Calculations on LiLu2NbO6 (P21/c) (-0.8% biaxial strain in the (010) plane) with DFT-HSE06 yield an electron effective mass of 1.21 m₀.
Calculations on MnZn$_{6}$ (Cmmm, #65) with mBEEF yield a N(E) within ~0.4 eV of E$_{F}$ of 0.375 states/eV per atom, a degree of spin polarisation around E$_{F}$ of -41.72 % and a largest atomic spin magnetic moment of 3.442 Bohr magnetons.
With TASK, we obtain for a nanosheet of ordered W$_{0.5}$Mo$_{0.5}$O$_{3}$ (remark: doubtful) an electron affinity (EA) of 6.57 eV.
Calculations on GaAlSTeSe (P1, #1) ((100) plane strained biaxially by -0.5%) with B3PW91 yield a calculated minimum direct band gap of 3.197 eV and a 50th-percentile optical transition energy of 6.429 eV.
In experiments on CdSiAs2 (I-42d), the formation enthalpy is -74.5 kJ/mol. With DFT-HSE06, we obtain for chalcopyrite CdSiAs$_{2}$ (remark: doubtful: it includes the strain energy of another functional's geometry) a formation enthalpy of -0.21 eV/atom.
Calculations on Tl$_{2}$MnSiS$_{4}$ (I$\bar{4}$2m, #121) with DFT-PBEsol yield a calculated E$_{gap}$ of 0.38 eV.
With PET-OMat-S (machine-learned potential), we obtain for InGa$_{3}$AsBi$_{3}$ (Amm2, #38) an atomic volume of 32.6 Å3/atom.
Calculations on C$_{5}$N$_{4}$ (R3c, #161) ((11$\bar{2}$0) plane strained biaxially by +3%) with HSE12 yield a calculated E$_{gap}$ of 8.21 eV.
With revTPSS, we obtain for ordered InAs$_{0.2}$Sb$_{0.8}$ (R3m, #160) an atomic volume of 33.8 Å3/atom.
Calculations on LuTaO$_{4}$ (Cmc2$_{1}$, #36) with optPBE-vdW yield a calculated minimum direct band gap of 3.869 eV.
With PBEsol+D3, we obtain for defect chalcopyrite CdAl$_{2}$Te$_{4}$ (I$\bar{4}$, #82) a reciprocal of the direction-averaged inverse hole effective mass of 0.323 m₀.
With LDA (VWN), we obtain for LuBiO2 (R-3m) a calculated E$_{gap}$ of 0.00 eV.
With PET-MAD-S 1.6 (machine-learned potential), we obtain for KHg$_{2}$F$_{5}$ (Immm, #71) an atomic volume of 15.5 Å3/atom.
Calculations on FeRh$_{2}$S$_{4}$ (P$\bar{1}$, #2) (uniaxially strained by +1% along [001]) with PBEsol+DMFT yield a largest paramagnetic-state d-shell local moment at long times of 0.858 Bohr magnetons, a largest instantaneous d-electron local moment of 1.769 Bohr magnetons and a quasiparticle mass enhancement 1/Z of 2.015.
Calculations on UCoP$_{2}$ (P4/nmm, #129) (uniaxially strained by +3% along [001]) with DFT-r2SCAN (remark: doubtful) yield an E$_{strained}$ − E$_{unstrained}$ of 7.218 meV atom⁻¹ and a longitudinal stress in uniaxial tension (+) or compression (−) of 4.829 GPa.
With DFT-r2SCAN, we obtain for GdZn2SiGe (P4/mmm) a calculated E$_{gap}$ of 0.00 eV.